Simulation summary

compound  symmetry  system  functional  remark  result
Sn(NMe2)4 adsorbed on bare In0.5Ga0.5As(110)  -  intact molecule, surface coverage 0.51 nm^-2  r²SCAN+rVV10  this method missed its lab check; partly dissociated, with a bond stretched by over 18%; the alloy is an ordered stand-in  adsorption energy (negative if bound) -2.29 eV
As monovacancy near the interface of HfO2-capped, In-terminated InAs(001)  -  interface 1 (HfO2 on the upper cation-terminated (001) face of InAs), 1.9 Å into InAs, bonded to 4 In  HSE06 hybrid DFT  one site in one model; not converged with the cell's size; this method missed its lab check  thermodynamic charge-state transition energy (+3/+1) from the valence band top of InAs 0.16 eV; E_c − E(+3/+1), InAs 0.08 eV; (+3/+1) charge transition level above the VBM of amorphous HfO2 2.64 eV; trap depth below the conduction band of amorphous HfO2, +3/+1 transition 2.91 eV
Si(001)-(2×1):H surface (termination intact outside the sites involved)  -  band of the Si-H stretch of SiH3 bonded to C (2 modes per cell) at the reacting site after the step Si2H6(g) → SiH3* + SiH3* (at the two atoms of one dimer (bare Si and bare C)), cell covering 2.4 square nanometres  r²SCAN+rVV10  the product may have lower forms  intensity-weighted harmonic frequency ΣI_iω_i/ΣI_i 2196 cm-1; Morse-corrected vibrational frequency 2119 cm-1; harmonic wavenumber with deuterium substituted for hydrogen 1572 cm-1
amorphous In-Ga-Zn oxide (In:Ga:Zn = 1:4:1)  -  O atom (bonded to 3 Ga; 3.79 Å from the defect) at interstitial H (charge +1; as a hydroxyl; nearest metals Ga at 2.4 Å, Ga at 2.4 Å, Ga at 2.7 Å, In at 3.1 Å and Ga at 3.1 Å)  r2SCAN meta-GGA  such values missed their lab check; a learned potential made the glass  ¹⁷O QCC (C_Q) 3.70 MHz; EFG asymmetry parameter η 0.14
SiC  No. 216  Si-site As impurity at the Lomer edge dislocation with C core, Burgers vector 1/2⟨110⟩, line along ⟨110⟩, glide plane (001), core structure: 5/7 ring, one defect per 12.3 Å of line  HSE06 on r²SCAN geometries  the same calculation in r2SCAN missed its lab check in Si; the crystal between the cell's cores is strongly sheared  binding energy to the dislocation in charge state +1 (positive = attractive) 0.08 eV
step BH3* + I* → BH2* + HI* on Mo(321) with a preadsorbed I coverage of 6.3 nm⁻²  -  1.11 nm² of surface per periodic cell  harmonic transition-state theory on RPBE//rev-vdW-DF2  an adsorbed state may be short-lived; the barrier may be too high, as the path starts above the reactants' lowest state; the layer rearranges into a higher form than its reference, and a lower one may exist  base-10 logarithm of the per-site reverse rate constant in s⁻¹ at 300 °C and unit coverages 5.7
tetragonal SrTiO3(001) with SrO termination, initially bare, after exchange of 0.8 O/nm², each for 2 Cl  -  simulation cell with a 1.21 nm² cross-section parallel to the surface  r²SCAN+rVV10  -  ΔE_vac vs. the unmodified surface (referenced to the potential deep in the slab) 1.60 eV
the fourth intermediate in the aqueous cleavage of the Si-H bond of SiH2(NH2)-H (a cluster model of hydrogen-rich nitride or polysilazane) by F⁻  -  3 further explicit waters, etchant at 1 mol/L, associative path; at this point: with the bond broken and a new group on the center  ωB97M-V/SMD//B3LYP-D4  -  IAO charge on the central Si atom 1.39 e; IAO-derived partial atomic charge on the H being displaced -0.56 e
InGaZnO4  No. 10  W–Zn complex (W_In–Zn_Ga), ordered cation arrangement, at the In site with 6 O nearest neighbours, mean distance 2.19 Å, net magnetization 0 μB in charge state +2 and 1 μB in charge state +1  HSE06 hybrid DFT  -  mass-weighted lattice relaxation ΔQ between the +2 and +1 charge states 7.42 amu^½ Å; largest shift in atomic position between the relaxed +2 and +1 charge states 0.54 angstrom
interstitial O near the a-HfO2/a-Al2O3 interface  -  interface 2, 3.2 Å into a-HfO2, bonds to 1 Al + 1 Hf + 1 O (q = +2) and to 1 Al + 2 Hf (q = -2)  r2SCAN meta-GGA  one site in one model; a metastable level in HSE06; the same calculation in HSE06 missed its lab check  (0/-1) charge transition level above the VBM of amorphous HfO2 1.35 eV
a-InZnO (In:Zn = 1:2)  -  Zn atom (bonded to 4 O at 1.93 to 2.09 Å) (the higher in coupling of 2 such), non-defective cell, melt-quench realization 4  r2SCAN meta-GGA  such values missed their lab check; a learned potential made the glass  ⁶⁷Zn NMR quadrupolar coupling parameter C_Q 24.5 MHz; EFG asymmetry parameter η 0.45
P21/c monoclinic Hf0.5Zr0.5O2 with 6.25% Al and 3.12% Ti cation-site substitution and 1.56% compensating O-site vacancies  -  zero stress, one Zr15Hf14Al2TiO63 special quasirandom structure (SQS)  r²SCAN+rVV10  not checked against measurements  mean high-frequency relative permittivity 4.66
Ge  -  In–F complex (In_Ge–F_i), at the measured lattice, charge 0, atom: Ge with 1 F at 1.85 Å and 3 Ge at 2.42 to 2.43 Å, 1.8 Å from the defect  r²SCAN ΔSCF  such values missed their lab check; one k-point can split like atoms by about 0.3 eV  Ge 2p core-level shift (CLS) referenced to the ideal bulk crystal 0.67 eV; Ge 2p BE shift due to initial-state effects, relative to the perfect lattice 0.47 eV; screening contribution to the Ge 2p binding-energy shift with respect to the pristine crystal 0.20 eV
gaseous W(SiH2Cl)Cp2Cl  -  -  ωB97X-D3(BJ)  -  dipole moment 5.59 D
EtCp adsorbed on Ir(100)  -  -  rev-vdW-DF2  -  q_Bader(ads) -0.11 e; adsorption-induced work function change at a coverage of one adsorbate per 1.19 nm² -1.06 eV; highest harmonic wavenumber of the adsorbate 3095 cm-1
Be and Ge co-doped wurtzite GaN (12.5% and 12.5% of cation sites, respectively)  -  zero stress, one Ga36Be6Ge6N48 special quasirandom structure (SQS)  DFT (PBEsol)  not checked against measurements  piezoelectrically stiffened longitudinal sound velocity along the c axis 8.05 km s⁻¹
Al7BN8  No. 8  interstitial K atom (K_i), alloy with ordered site occupancies  HSE06 hybrid DFT  -  K–N nearest-neighbour bond length for charge +1 2.28 angstrom
orthorhombic (Pca2_1) HfO2(001) ferroelectric capacitor with Ti-terminated TiN(111) electrodes at zero bias  -  8 cation planes thick, rock-salt TiN strained to fit the film, abrupt single-domain model, polarization counted from cubic fluorite, with 1/2 O removed for each outermost cation at its top interface  RPBE on r²SCAN+rVV10 geometries  not checked against measurements; electrons in the film probably pin an interface's barrier; such voltages were far off in lab checks, mostly with the wrong sign  built-in voltage (Φ_Bn,top − Φ_Bn,bottom)/q at D = 0 -0.34 V
SiH2Cl2(ads) → SiH2Cl(ads) + Cl(ads) on Si-terminated PtSi(011), axes b < a < c, at an F precoverage of 5.1 nm⁻²  -  1.58 nm² of surface per periodic cell  r²SCAN+rVV10//rev-vdW-DF2  the same calculation in rev-vdW-DF2 missed its lab check on clean surfaces' barriers; the surface itself rearranges; the layer rearranges into a higher form than its reference, and a lower one may exist  reverse barrier height, E_b,rev, from products at infinite separation on the surface 0.86 eV
Al2SbAs  No. 115  Si replacing As (Si_As), alloy with ordered site occupancies  r²SCAN+rVV10 with HSE06 band edges  spin-orbit coupling matters here, and is left out; may be too deep; only probably shallow; this method missed its lab check  (0/-1) level relative to the valence band maximum 0.11 eV; (0/-1) level's depth below the conduction band minimum 1.22 eV
a-GaZnO (Ga:Zn = 2:1)  -  Ga atom (bonded to 4 O; 3.95 Å from the defect) at interstitial H (charge -1; as a hydroxyl; nearest metals Ga at 2.5 Å, Ga at 2.7 Å, Ga at 3.1 Å, Ga at 3.3 Å and Ga at 3.3 Å)  HSE06 on r²SCAN geometries  such values missed their lab check; a learned potential made the glass; metals trap two of the electrons; includes a lasting rearrangement of the glass; the sign means little, as η is near 1  ⁷¹Ga quadrupole coupling C_Q (eQV_zz/h) -16.2 MHz
HOCl + SiH2(OH)(SiH3) reaction yielding HCl + SiH2(OH)(OSiH3) in water  -  un-ionized molecules at 1 M in pure water, without explicit solvation  ωB97M-V/C-PCM//B3LYP-D4  checked against only a few measurements  ΔG of reaction (25 °C) -457.2 kJ/mol
clean MgO(100) after replacing O with 2 F at 0.7 nm⁻²  -  recoil ejection of MgF2 from the surface, MgF2 kicked as a unit along the outward surface normal, shared ligands included, bound by 4 Mg-O and 5 F-Mg bonds, Mg 1.41 Å below the topmost atom, 1.41 nm² supercell, T = 0 K  r2SCAN meta-GGA  -  mean partial charge from Bader analysis on the oxygen attached to it before momentum transfer -1.66 e
reaction Hf(NH2)CpCl* → Hf(NH2)Cl* + (Cp)* on Hf/N-terminated HfN(100)  -  -  r²SCAN+rVV10//rev-vdW-DF2  this method puts whole depositions too far uphill  energy of reaction with all species adsorbed separately 0.34 eV